Computed values

tetragonal InGaSb2(112) [zincblende (110)]/zinc-blende AlSb(110)
functional: r2SCAN+rVV10 with HSE06 band edges
remark: not checked against measurements
valence band lineup (InGaSb2 measured from AlSb): 0.60 eV
conduction band lineup (InGaSb2 measured from AlSb): -0.84 eV

cubic AlP(110)/cubic Ge(110), lattice match 3
functional: r2SCAN+rVV10 with HSE06 band edges
remark: this method missed its lab check
valence band lineup (AlP measured from Ge): -1.88 eV
conduction band lineup (AlP measured from Ge): -0.28 eV

Cm AlGa3N4(010) [wurtzite (11-20)] on R-3c Ga2O3(01-12)
functional: r2SCAN+rVV10 with HSE06 band edges
valence band lineup (AlGa3N4 measured from Ga2O3): 1.19 eV
conduction band lineup (AlGa3N4 measured from Ga2O3): 0.29 eV

Pm-3m CsBr(110) on I41/a SrAu2O4(100)
functional: r2SCAN+rVV10 with HSE06 band edges
valence band lineup (CsBr measured from SrAu2O4): 0.05 eV
conduction band lineup (CsBr measured from SrAu2O4): 2.49 eV

tetragonal CdSnAs2(110)/cubic InP(110)
functional: r2SCAN+rVV10 with dielectric-dependent hybrid r2SCAN band edges
remark: not checked against measurements
valence band lineup (CdSnAs2 measured from InP): 0.53 eV
conduction band lineup (CdSnAs2 measured from InP): -0.82 eV

tetragonal AgGaS2(110)/tetragonal CdSiAs2(110)
functional: r2SCAN+rVV10 with HSE06 band edges
remark: this method missed its lab check
valence band lineup (AgGaS2 measured from CdSiAs2): -0.90 eV
conduction band lineup (AgGaS2 measured from CdSiAs2): -0.08 eV

half-Heusler YPtSb(110)/tetragonal SnO2(100)
functional: r2SCAN+rVV10 with HSE06 band edges
valence band lineup (YPtSb measured from SnO2): 3.43 eV
conduction band lineup (YPtSb measured from SnO2): 1.22 eV

cubic MgRh2O4(100)/tetragonal AgAlSe2(101)
functional: r2SCAN+rVV10 with HSE06 band edges
valence band lineup (MgRh2O4 measured from AgAlSe2): -0.56 eV
conduction band lineup (MgRh2O4 measured from AgAlSe2): 0.24 eV